Calculated properties

CHOH* → HCO* + H* on Ru(0001) by r2SCAN+rVV10//rev-vdW-DF2 (remark: not checked against measurements) -> energy of reaction with all species adsorbed separately -0.69 eV
Mo(110) clean surface, reaction WF5* → WF4* + F* (further dissociation; following WF6 → WF5* + F*; the grafted W is bonded to four Mo of the surface), periodic surface cell, 1.12 nm² by rev-vdW-DF2//r2SCAN+rVV10 (remark: not checked against measurements) -> reaction energy ΔE -0.63 eV